CuAu-ordered Ga2AsP (P-4m2) by PBE0 -> calculated direct band gap 2.684 eV; vs observed: GaP0.5As0.5 (alloy, F-43m): smallest direct gap 2.04 eV (polycrystal, 1e+17 carriers per cm³, 300 K, electroreflectance)
3C-silicon carbide by rev-vdW-DF2 -> calculated direct band gap 4.753 eV; vs observed: smallest direct gap 6.0 eV (3C, 298 K)